Simulation summary

the reaction CH3CH(CH3)OH* → CH3CH(CH2)OH* + H* on Ir(111) precovered with 7.8 CO per nm² (1.03 nm² cell) was studied in rev-vdW-DF2 (remark: the layer rearranges into a higher form than its reference, and a lower one may exist), where its C–H distance in the transition state, breaking bond equals 1.50 Å, its imaginary frequency of the transition state (magnitude, rigid slab) equals 830 cm^-1, its q_Bader(ads) at the TS equals 0.18 e and its zero-point energy correction to the forward activation energy equals -0.12 eV.
the reaction Rh(acac)(cod)* → Rh(cyclo[CH2CH2CHCHCH2CHCHCH])(acac)* + H* on Rh(211) precovered with 7.3 CO per nm² (1.78 nm² cell, acac: acetylacetonate, cod: 1,5-cyclooctadiene) was studied in rev-vdW-DF2, where its C–H distance in the transition state, breaking bond equals 1.61 Å, its imaginary frequency of the transition state (magnitude, rigid slab) equals 873 cm^-1, its q_Bader(ads) at the TS equals 0.24 e and its zero-point energy correction to the forward activation energy equals -0.24 eV.
Within rev-vdW-DF2, α-H elimination from adsorbed CpRu(CO)2(C2H5) to CpRu(CO)2(CHCH3)* + H* on Ru(10-15) precovered with 8.9 NH/nm² (A = 1.69 nm²) is found to have a C–H distance in the transition state, breaking bond of 1.48 Å, an imaginary frequency of the transition state (magnitude, rigid slab) of 762 cm^-1, a q_Bader(ads) at the TS of -1.10 e and a zero-point energy correction to the forward activation energy of -0.18 eV.